First-principles data

Task: estimate the MVS result for a neutral Al_Sn center in Sr3Al2SnGe (Imm2) (35-atom supercell).
Answer: density of states within about 0.4 eV of the Fermi level 0.249 states/eV per atom